DFT results

Crystal & Symmetry & Case & Theory & Result \\
\hline
Hf-Ir compound Hf$_{3}$Ir$_{5}$ & Pbam & - & PBEsol & Voigt–Reuss–Hill shear modulus 113.5 GPa; E$_{VRH}$ 296.5 GPa; polycrystalline Poisson's ratio ν (Hill average) 0.307; speed of sound (longitudinal, polycrystalline) 4.593 km s⁻¹; polycrystalline shear wave velocity 2.425 km s⁻¹; Debye temperature derived from elastic moduli 319.7 K \\
Zr$_{3}$Pt$_{4}$As$_{4}$ (zirconium platinum arsenide) & I$\bar{4}$2m & on the lattice of Zr3Pt4Sb4 & PET-OMat-S (machine-learned potential) & Voigt–Reuss–Hill shear modulus 30.54 GPa; E$_{VRH}$ 80.26 GPa; single-crystal elastic constant C11 98.13 GPa; single-crystal elastic constant C12 55.80 GPa; single-crystal elastic constant C13 60.41 GPa; single-crystal elastic constant C33 97.20 GPa \\
Sc$_{2}$PSe & Pmmn & on the lattice of Sc2AsSe & PET-MAD-S 1.6 (machine-learned potential) & Voigt–Reuss–Hill shear modulus 48.99 GPa; E$_{VRH}$ 119.2 GPa; polycrystalline Poisson's ratio ν (Hill average) 0.216; speed of sound (longitudinal, polycrystalline) 5.782 km s⁻¹; polycrystalline shear wave velocity 3.480 km s⁻¹; Debye temperature derived from elastic moduli 418.6 K \\
In$_{2}$Al$_{3}$AsBi$_{4}$ & R3m & - & PBEsol & Voigt–Reuss–Hill shear modulus 19.74 GPa; E$_{VRH}$ 51.37 GPa; single-crystal elastic constant C11 72.47 GPa; single-crystal elastic constant C12 30.98 GPa; single-crystal elastic constant C13 25.51 GPa; single-crystal elastic constant C33 78.56 GPa \\
Pd$_{4}$InSn$_{2}$Sb (palladium indium tin antimonide) & Pmm2 & - & PET-OMat-S (machine-learned potential) & Voigt–Reuss–Hill shear modulus 21.12 GPa; E$_{VRH}$ 58.90 GPa; polycrystalline Poisson's ratio ν (Hill average) 0.395; speed of sound (longitudinal, polycrystalline) 3.555 km s⁻¹; polycrystalline shear wave velocity 1.484 km s⁻¹; Debye temperature derived from elastic moduli 185.8 K \\
Hf$_{2}$Mn$_{2}$N (hafnium manganese nitride) & Cmmm & - & PET-OMat-S (machine-learned potential) & Voigt–Reuss–Hill shear modulus 78.63 GPa; E$_{VRH}$ 198.5 GPa; polycrystalline Poisson's ratio ν (Hill average) 0.262; speed of sound (longitudinal, polycrystalline) 4.612 km s⁻¹; polycrystalline shear wave velocity 2.618 km s⁻¹; Debye temperature derived from elastic moduli 360.3 K \\
Mn-Co-Ni compound MnCo$_{2}$Ni$_{9}$ & I4/mmm & I4/mmm order with 67% unlike pairs & MACE-MPA-0 (machine-learned potential) & Voigt–Reuss–Hill shear modulus 102.6 GPa; E$_{VRH}$ 263.8 GPa; maximum phonon frequency at Γ (simulation cell) 283.0 cm⁻¹; energy relative to the ordered P4/mmm structure -0.831 meV/atom; polycrystalline Poisson's ratio ν (Hill average) 0.286; speed of sound (longitudinal, polycrystalline) 6.265 km s⁻¹ \\
RbLaSe$_{2}$ (rubidium lanthanum selenide) & R$\bar{3}$m & - & PET-OMAD-S (machine-learned potential) & Voigt–Reuss–Hill shear modulus 17.28 GPa; E$_{VRH}$ 44.31 GPa; single-crystal elastic constant C11 57.59 GPa; single-crystal elastic constant C12 23.06 GPa; single-crystal elastic constant C13 20.89 GPa; single-crystal elastic constant C33 60.25 GPa \\